| compound | system | method | remark | lower bound on log₁₀(r_Ru,ox/r_SiO2) for oxidized Ru at 150 °C | upper limit of the base-10 logarithm of the uptake rate on oxidised ruthenium relative to SiO2 at 150 °C |
|---|---|---|---|---|---|
| disordered RuO2 layer on Ru(0001), with 3.8 OH per nm² (a model of ruthenium's native oxide) versus amorphous SiO2 with 4.1 OH per nm² | initial uptake of HfCl4 after the inhibitor acetic acid (100 Pa; a full layer wherever it stays), precursor at 10 Pa | transition-state theory on r2SCAN+rVV10 (no better than guessing on published processes) | this method missed its lab check on sticking probabilities; first steps on ideal surfaces, not a film's selectivity; one patch of a glass that a learned potential made; the limits are for a further step that takes 1 s or no time; the slab has a lower form; this approach missed its lab check on selectivity; uptake on SiO2 may be too low; uptake on oxidised Ru is rough | 0.0 | 2.5 |